{"compound": "amorphous In-Zn-O with In:Zn = 1:2", "system": "O atom (bonded to 1 In and 3 Zn; 3.40 Å from the defect) at an O vacancy with one H 2.6 Å away (charge -1; as H on metal; the missing O was bonded to 2 In and 1 Zn; the metals nearest to the vacant site are Zn at 1.7 Å, In at 1.7 Å, In at 1.9 Å, In at 3.2 Å and Zn at 3.7 Å)", "method": "LAK on r2SCAN geometries", "remark": "such values missed their lab check; a learned potential made the glass; metals trap two of the electrons, and in HSE06 such forms are almost never as stable as charge +1; the sign means little, as η is near 1", "nuclear quadrupole coupling constant C_Q of ¹⁷O [MHz]": -2.46}
{"compound": "amorphous Ga-Zn-O with Ga:Zn = 2:1", "system": "O atom (bonded to 3 Ga; 2.47 Å from the defect) at an O vacancy with one H 2.0 Å away (charge -1; as H on metal; the missing O was bonded to 2 Ga and 2 Zn; the metals nearest to the vacant site are Ga at 1.5 Å, Zn at 1.6 Å, Ga at 2.0 Å, Zn at 2.7 Å and Zn at 2.8 Å)", "method": "LAK on r2SCAN geometries", "remark": "such values missed their lab check; a learned potential made the glass; metals trap two of the electrons", "nuclear quadrupole coupling constant C_Q of ¹⁷O [MHz]": 4.76}
{"compound": "amorphous In-Zn oxide (In:Zn = 1:5)", "system": "O atom (bonded to 4 Zn at 1.89 to 2.18 Å), defect-free, quenched sample 4", "method": "LAK on r2SCAN geometries", "remark": "such values missed their lab check; a learned potential made the glass", "nuclear quadrupole coupling constant C_Q of ¹⁷O [MHz]": -2.08}
{"compound": "InGaZnO4 quenched into the amorphous state at 3 K ps⁻¹", "system": "O atom (bonded to 3 In; 3.54 Å from the defect) at an O vacancy holding one H (charge -1; as H on metal; the missing O was bonded to 1 In, 1 Ga and 2 Zn; nearest metals Zn at 1.3 Å, Ga at 1.9 Å, Zn at 1.9 Å, In at 2.6 Å and Ga at 3.2 Å)", "method": "HSE06 on r2SCAN geometries", "remark": "such values missed their lab check; a learned potential made the glass; it may ionize in a larger cell; metals trap two of the electrons, and in HSE06 such forms are almost never as stable as charge +1", "nuclear quadrupole coupling constant C_Q of ¹⁷O [MHz]": 4.17}
{"compound": "amorphous In-Ga-Zn oxide (In:Ga:Zn = 1:4:1)", "system": "O atom (bonded to 1 In, 1 Ga and 1 Zn; 3.71 Å from the defect) at an O vacancy holding one H (charge -1; as H on metal; the missing O was bonded to 1 In, 1 Ga and 1 Zn; nearest metals Ga at 1.7 Å, In at 2.0 Å, Zn at 2.2 Å, Ga at 3.2 Å and Ga at 3.7 Å)", "method": "HSE06 on r2SCAN geometries", "remark": "such values missed their lab check; a learned potential made the glass; metals trap two of the electrons, and in HSE06 such forms are almost never as stable as charge +1", "nuclear quadrupole coupling constant C_Q of ¹⁷O [MHz]": 4.80}
{"compound": "amorphous Ga-Zn oxide (Ga:Zn = 5:1)", "system": "O atom (bonded to 3 Ga; 2.52 Å from the defect) at an O vacancy holding two H (charge 0; as two H on metals; the missing O was bonded to 3 Ga; nearest metals Ga at 1.7 Å, Ga at 1.9 Å, Ga at 2.3 Å, Ga at 3.3 Å and Ga at 3.4 Å)", "method": "HSE06 on r2SCAN geometries", "remark": "such values missed their lab check; a learned potential made the glass", "nuclear quadrupole coupling constant C_Q of ¹⁷O [MHz]": 4.53}
{"compound": "amorphous Ga-Zn-O with Ga:Zn = 1:1", "system": "O atom (bonded to 2 Ga and 1 Zn; 3.21 Å from the defect) at interstitial H (charge -1; as a hydroxyl; nearest metals Ga at 2.4 Å, Ga at 2.6 Å, Zn at 2.7 Å, Ga at 2.8 Å and Ga at 2.8 Å)", "method": "r2SCAN meta-GGA", "remark": "such values missed their lab check; a learned potential made the glass; metals trap two of the electrons", "nuclear quadrupole coupling constant C_Q of ¹⁷O [MHz]": 5.82, "electric field gradient asymmetry parameter": 0.61}
{"compound": "amorphous Ga-Zn-O with Ga:Zn = 1:2", "system": "O atom (bonded to 1 Ga and 2 Zn; 3.37 Å from the defect) at an O vacancy holding one H (charge +1; as H on metal; the missing O was bonded to 1 Ga and 3 Zn; nearest metals Ga at 1.9 Å, Zn at 2.0 Å, Zn at 2.5 Å, Zn at 2.6 Å and Zn at 3.5 Å)", "method": "LAK on r2SCAN geometries", "remark": "such values missed their lab check; a learned potential made the glass", "nuclear quadrupole coupling constant C_Q of ¹⁷O [MHz]": 5.24}